Computed values

With DFT-PBEsol, we obtain for polar orthorhombic (Pca21) HfO2 with Sc on 6.25% of the cation sites and F on 3.12% of the anion sites (stress-free, one quasi-random Hf30Sc2O62F2 cell, single domain, axis 1 the long one and 3 along the polarization as counted from fluorite) (remark: not checked against measurements) a piezoelectric modulus d33 of -1.8 pm/V, a piezoelectric modulus d31 of -2.7 pm/V, a piezoelectric modulus d32 of -1.9 pm/V, a piezoelectric modulus d15 of -2.8 pm/V, a piezoelectric modulus d24 of 6.9 pm/V and an effective d33,f of a film clamped by its substrate, along c of -3.23 pm/V.
Calculations on an O atom (bonded to 1 In, 1 Ga and 2 Zn at 1.86 to 2.31 Å) in low-density amorphous InGaZnO₄ (5.53 g/cm³) (no defects, quench #2) with DFT-r2SCAN (remark: such values missed their lab check; a learned potential made the glass) yield an electric quadrupole coupling constant C_Q of the O-17 nucleus of 3.64 MHz and an asymmetry parameter of the nuclear quadrupole interaction of 0.72.
With r2SCAN-D4//ωB97X-D3(BJ), we obtain for the gas-phase dissociation MnCp(NH2) → Mn(NH2) + Cp (remark: not checked against measurements; a ground state's spin is unsure) a bond dissociation energy at 0 K of 3.23 eV.
Calculations on POCl₃ adsorbed on hydroxylated α-cristobalite SiO₂(101) with 4.9 single Si–OH groups per nm² (intact molecule, surface coverage 0.61 nm^-2) with RPBE-D3//r2SCAN+rVV10 (remark: the same calculation in r2SCAN+rVV10 missed its lab check) yield an energy of adsorption, negative when adsorption is favorable of -0.53 eV.
Calculations on the [SbF(OH)₅]⁻ anion in water (octahedral structure, 2S + 1 = 1) with ωB97M-V/SMD//B3LYP-D4 with 12 explicit outer waters yield a Σq_IAO(outer H2O) of -0.25 e.
With ωB97M-V//ωB97X-D3(BJ), we obtain for the gas-phase dissociation TiF4(SMe2)⁺ (in loosely held pieces) → TiF3(SMe2) + F⁺ (remark: not checked against measurements) a ΔE of dissociation at 0 K of 13.85 eV.
With rev-vdW-DF2//r2SCAN+rVV10, we obtain for the reaction Ru(chd)(CO)3 → RuC9H8O3* (in which its C bonds to the surface's N; Ru(chd)(CO)3 = tricarbonyl(1,3-cyclohexadiene)ruthenium) on clean TiN(100) (slab cell with a surface area of 1.16 nm²) (remark: r2SCAN+rVV10 missed its lab check on barriers; a structure isn't fully relaxed) an activation barrier from the adsorbed state of 0.82 eV and a transition-state energy referenced to the reactants at infinite separation of -0.29 eV.
Calculations on the Al adatom on Li-terminated L12 Al3Li(100) (top atoms rearranged into the most stable geometry found in the bulk-terminated surface cell) with DFT-r2SCAN (remark: this method missed its lab check on pure metals' adatoms; its lowest form is Al on Li's site plus Li adatom; may not be converged with the cell's size; this form of the face wouldn't be stable in equilibrium) yield an activation energy for migration of 0.31 eV, a Q (E_f + E_m) for the stoichiometric crystal at 300 °C of 0.54 eV and a saddle-point energy relative to the unreconstructed defect of 0.22 eV.
Calculations on the 180° domain wall on (31-40) in wurtzite ZnS (an IDB* with a kink every 3½ cells, whose step moves those kinks, at -4% biaxial strain across the polar axis) with r2SCAN+rVV10 (remark: this method missed its lab check) yield an excess thickness due to the domain wall of 8 pm.
With r2SCAN+rVV10, we obtain for an isolated MgO(110) slab of 10 cation planes built from the B1 (Fm-3m) phase (double-sided adsorption, 5 HF per side per (2×2) cell of 50 Å²) (remark: the same calculation in HSE06 missed its lab check; some molecules are loosely bound and turn easily; sensitive to the arrangement of H; the k-mesh can miss a band edge) an ionisation energy I from bulk E_v (mean of top and bottom faces) of 7.89 eV.
Calculations on a free-standing (100) slab of polar orthorhombic (Pca21) ZrO₂ with 12 cation layers (polar along c, both faces bare) with one-shot HSE06 on r2SCAN+rVV10 orbitals and geometries (remark: this method missed its lab check; the k-mesh can miss a band edge) yield an ionisation energy I from bulk E_v (mean of top and bottom faces) of 8.54 eV.
Calculations on wurtzite Al₀.₆₇Sc₀.₃₃N with Zn on 8.33% of the cation sites and O on 8.33% of the anion sites (single-domain, fully relaxed Al₂₈Sc₁₆Zn₄N₄₄O₄ supercell, one special quasi-random structure) with DFT-HSE06 (remark: not checked against measurements) yield a piezoelectric stress coefficient e33 of 2.98 C/m², a piezoelectric stress coefficient e31 of -0.76 C/m², a piezoelectric stress coefficient e15 of -0.21 C/m² and an effective thin-film piezoelectric coefficient e31,f of -2.86 C/m².
Calculations on the reaction Mo(C6H6)2(g) + 6 HCHO(g) → Mo(s) + 6 C2H2(g) + 6 CO(g) + 6 H2(g) with optB88-vdW//rev-vdW-DF2 (remark: this method missed its lab check, putting depositions too far uphill) yield a reaction energy without zero-point or thermal corrections of 14.64 eV, a reaction free energy at 200 °C with each gas at 1 bar of 5.23 eV, a reaction free energy at 300 °C with each gas at 1 bar of 3.59 eV and a reaction free energy at 400 °C with each gas at 1 bar of 1.94 eV.
With DFT-PBEsol, we obtain for the O site occupied by C in a stack of amorphous HfO₂ between two Ti₃AlC(001) contacts (outermost electrode layer at interface 1, site coordinated by 1 Al + 2 Hf, 7.2×10¹³ cm⁻²) (remark: one site in one model; the defect moves or rebonds away from this site) a net atomic charge of C from Bader analysis of -2.43 e.
Calculations on the reaction SiH2N(CH3)2* → SiHN(CH3)2* + H* on Si-terminated TiSi(210) (axes b < c < a) with optB88-vdW//rev-vdW-DF2 (remark: the same calculation in rev-vdW-DF2 missed its lab check) yield a barrier height from the adsorbed reactant to the transition state of 0.34 eV.
With RPBE + harmonic transition-state theory on rescaled rev-vdW-DF2 geometries and vibrations, we obtain for inward transport of nitrogen atoms at the (100)-oriented copper surface (N at 1.7 at./nm², from its strongest binding site on the surface to its strongest within 2.15 Å below it) a log₁₀ k (T = 200 °C, k in s⁻¹) of -6.4, a log₁₀ k (T = 300 °C, k in s⁻¹) of -3.0 and a log₁₀ k (T = 400 °C, k in s⁻¹) of -0.6.